| compound | system | theory | remark | κph (T = 300 K, n_def = 1 × 10¹⁷ cm⁻³) [W m⁻¹ K⁻¹] | κL at 300 K with 1 × 10¹⁸ defects/cm³ [W m⁻¹ K⁻¹] | κL at 300 K with 1 × 10¹⁹ defects/cm³ [W m⁻¹ K⁻¹] | lattice thermal conductivity at 300 K for a defect concentration of 1 × 10²⁰ cm⁻³ [W m⁻¹ K⁻¹] |
|---|---|---|---|---|---|---|---|
| 4H-SiC | Au_Si, 4H crystal, h site of the Si sublattice, uncharged defect, spin 2S = 3, mean over all directions | HSE06 (partly with r²SCAN force constants) + T-matrix and Boltzmann transport | the same calculation in r2SCAN missed its lab check; leaves out scattering by the defect's spin or reorientation; from a small supercell, whose images affect the defect strongly | 467 | 440 | 331 | 142 |